First-principles data

LDA gives Cs2MnBr4 in I4/mmm (remark: not the ground state) an effective mass of electrons of 1.30 m0.

WC predicts that Au2Cu in Cmcm, #63 (remark: doubtful: it includes the strain energy of another functional's geometry) has a formation energy of -0.02 eV/atom.

HSE06 predicts that Ca2HfS4 in Pbam, #55 has a theoretical E_g (direct) of 2.352 eV.

PBEsol gives Zr4CrN5 in R-3m (+3.6% uniaxial strain along [0001]) a spin polarisation in the vicinity of the Fermi level of -16.83 % and a stress along the uniaxial loading direction (positive for tension) of 11.49 GPa.

r2SCAN predicts that BaLaCuS2Se in Cmcm, #63 (ε_biax = +3% in the (100) plane) has a lattice parameter a of 4.135 angstrom, a cell length b of 14.19 angstrom, a unit-cell edge length c of 11.45 angstrom, a ρ of 4.776 g/cm³, a mean nearest-neighbor separation of 2.616 angstrom and a shortest La–neighbor distance in the first coordination shell of 2.895 angstrom.

rev-vdW-DF2 gives ZrMo3S8 in Imm2, #44 (ε_biax = +1% in the (010) plane) a strain energy of 2.549 meV atom⁻¹ and an average in-plane stress (σ_xx + σ_yy)/2 (tensile > 0) of 2.280 GPa.

rev-vdW-DF2 gives Ga2SeS in P21/m, #11 a directionally averaged hole effective mass (harmonic mean) of 0.284 m0, an arithmetic mean of the Voigt and Reuss shear moduli of 18.77 GPa, a polycrystalline Young's modulus (Hill) of 46.88 GPa and a polycrystalline Poisson's ratio ν (Hill average) of 0.248.

BEEF-vdW gives MgZrNi4 in F-43m, #216 a volume of 13.7 Å³ per atom.

r2SCAN+rVV10 predicts that Pd2S3 in R-3m, #166 has an elastic tensor component C33 of 94.08 GPa, an elastic tensor component C44 of 43.92 GPa and a polycrystalline Poisson's ratio ν (Hill average) of 0.302.

HSE06 gives FrKMnF5 in Pmmm, #47 (strained +1.8% in shear between [001] and [100]) a theoretical VBM–CBM gap of 4.18 eV.

rVV10 predicts that C6H2Ga2Cl2O4 in P-1, #2 has a volume of 13.0 Å³ per atom.

rev-vdW-DF2 gives Ti2Se3Te in P3m1, #156 a volume of 23.3 Å³ per atom.